DFT results

Within PET-OMat-S (machine-learned potential), Zr$_2$Nb$_2$CN$_3$ [Cmmm] is found to have a ΔE$_f$ of -1.2 eV/atom.

Within PBEsol, magnesium tin nitride [Pna2$_1$] (remark: doubtful: two programs disagree under PBEsol) is found to have a ΔE$_f$ of -0.4 eV/atom.

Within r2SCAN, Ge$_3$C [R$\bar{3}$m] is found to have a ΔE$_f$ of 0.6 eV/atom.

aluminum monosulfide [Fmm2] was studied in r2SCAN+D3(BJ), where its ΔE$_f$ equals -1.1 eV/atom.

InSc [P4/mmm] was studied in LDA, where its ΔE$_f$ equals -0.6 eV/atom.

ordered Sn$_{0.2}$Ge$_{0.7}$Si$_{0.1}$ [Imm2] was studied in BLYP, where its ΔE$_f$ equals 0.1 eV/atom.

B$_4$AsP$_3$ [Cm] was studied in LDA, where its ΔE$_f$ equals -0.3 eV/atom.

Within LDA, MgNbZnNi [F$\bar{4}$3m] is found to have a ΔE$_f$ of -0.1 eV/atom.